Compound; Symmetry; System; Theory; Remark; Result
KNbS3; R3m; -; DFT-PBEsol; doubtful: the gap is so narrow that the bands may be inverted; hole mass (harmonic mean over directions) 0.631 m_e
tetragonal V3Fe3Co2; P-4m2; (001) plane strained biaxially by +1%, remaining dimensions unchanged; DFT (LDA); -; calculated band gap 0.00 eV